First-principles data

When the band of the rock of CH3 bonded to N (mixed with the rock of CH3 bonded to C; the higher in wavenumber of 2 such; 2 modes per cell) at the reacting site before the step O-H* + (O)2Hf(NEtMe)2* → (O)3Hf(NEtMe)* + HNEtMe (earlier: Hf(NEtMe)4 binds at O-H and loses NEtMe as HNEtMe, then the grafted group loses NEtMe as HNEtMe to another O-H) on amorphous SiO2 with 4.1 OH/nm² (1.5 nm² per periodic cell) is calculated with rev-vdW-DF2 (remark: such values missed their lab check in r2SCAN+rVV10; one small patch, and a learned potential made the glass), the intensity-weighted harmonic frequency ΣI_iω_i/ΣI_i is 1199 cm-1.